Calculated properties

compound, system, functional, remark, transition-state energy referenced to the vapor-phase reactant [eV]
reaction Mo(CH2CHCH2)Cp(CO)2* → Mo(cyclo[CCHCHCHCH])(CH2CHCH2)(CO)2* + H* on Mo(321) precovered with 10.8 O per nm², supercell area of 1.67 nm², RPBE//rev-vdW-DF2, "the barrier may be far too high, as the path may not begin at the reactant's lowest pose; any barrier to entering the layer is left out", 2.81
HCOOH* → CHOH* + O* step on the (0001) facet of Ru precovered with 1.3 hfac per nm², "1.59 nm² cell, hfac: hexafluoroacetylacetonate", r²SCAN+rVV10//rev-vdW-DF2, the same calculation in rev-vdW-DF2 missed its lab check on clean surfaces' barriers; any barrier to entering the layer is left out, -0.29